DFT results

## InGaZnO4 (R3m) with Ta on 25% of the Ga sites (3.1×10²¹ cm⁻³), crystal with Ga and Zn in separate layers, periodic array of neutral dopants, at the undoped r2SCAN lattice, no spin-orbit coupling
HSE06 on r2SCAN geometries results
remark: not checked against measurements; dopant states pin the Fermi level, so the carrier count is an estimate
mean energy of the second-lowest majority-spin Ta d level in the conduction band (above the valence band edge): 5.21 eV
bottom of the second-lowest majority-spin Ta d level in the conduction band (above the valence band edge): 5.11 eV
top of the second-lowest majority-spin Ta d level in the conduction band (above the valence band edge): 5.25 eV
filling of the second-lowest majority-spin Ta d level in the conduction band: 2 %
share on Ta of the second-lowest majority-spin Ta d level in the conduction band: 75 %